Calculated properties

With SevenNet-0 (machine-learned potential), we obtain for Pd3Cu5 [Cmmm, no. 65] ([001] axis strained uniaxially by +2.4%) (remark: doubtful: it relaxed to a cell whose proportions differ from the given one's by over 8%) a total energy per atom referenced to zero strain of 1.920 meV per atom and a uniaxial stress (+ tensile, − compressive) of 1.955 GPa.
Calculations on In4GaAs3Sb2 [R3m, no. 160] ((11-20) in-plane biaxial strain of +1%) with SOGGA yield a total energy per atom referenced to zero strain of 1.606 meV per atom and an average of the two in-plane principal stresses (tension taken as positive) of 0.893 GPa.
Calculations on In2GaAl2N5 [R3m, no. 160] ([1-100] axis strained uniaxially by -1%) with r²SCAN yield a total energy per atom referenced to zero strain of 0.899 meV per atom and a uniaxial stress (+ tensile, − compressive) of -2.268 GPa.
Calculations on Ge3Si [Pmma, no. 51] ((010) in-plane biaxial strain of +1.5%) with PBEsol yield a total energy per atom referenced to zero strain of 4.697 meV per atom and an average of the two in-plane principal stresses (tension taken as positive) of 2.251 GPa.
With r²SCAN, we obtain for sinoite (disilicon dinitride oxide) (under +3.38% shear between [001] and [100]) a total energy per atom referenced to zero strain of 2.702 meV per atom and a σ_shear of 2.159 GPa.
With r2SCAN+rVV10, we obtain for Ga2Al3P3As2 [R3m, no. 160] ((0001) in-plane biaxial strain of +1%) a total energy per atom referenced to zero strain of 2.511 meV per atom and an average of the two in-plane principal stresses (tension taken as positive) of 1.867 GPa.
With PBEsol, we obtain for Ga2S2Te [I41md, no. 109] ((110) in-plane biaxial strain of +0.75%) a total energy per atom referenced to zero strain of 0.456 meV per atom and an average of the two in-plane principal stresses (tension taken as positive) of 0.381 GPa.
Calculations on KAlSbH [R3m, no. 160] ((0001) in-plane biaxial strain of -2%) with PET-OMat-S (machine-learned potential) yield a total energy per atom referenced to zero strain of 5.361 meV per atom and an average of the two in-plane principal stresses (tension taken as positive) of -1.594 GPa.
With BLYP, we obtain for ScRhZn4 [F-43m, no. 216] ([001] axis strained uniaxially by +2.4%) a total energy per atom referenced to zero strain of 5.165 meV per atom and a uniaxial stress (+ tensile, − compressive) of 3.962 GPa.
With optPBE-vdW, we obtain for silica [P21/c, no. 14] ((001) in-plane biaxial strain of -0.8%) a total energy per atom referenced to zero strain of 0.496 meV per atom and an average of the two in-plane principal stresses (tension taken as positive) of -0.440 GPa.
Calculations on Ca2Mg3Pd2 [C2/m, no. 12] (under biaxial strain of +2% in the (001) plane, other dimensions fixed) with PET-OMat-S (machine-learned potential) yield a total energy per atom referenced to zero strain of 5.377 meV per atom and an average of the two in-plane principal stresses (tension taken as positive) of 1.766 GPa.
Calculations on pyrite-type SiN2 ((001) in-plane biaxial strain of -1.2%) with GFN1-xTB (tight binding) yield a total energy per atom referenced to zero strain of 5.339 meV per atom and an average of the two in-plane principal stresses (tension taken as positive) of -9.504 GPa.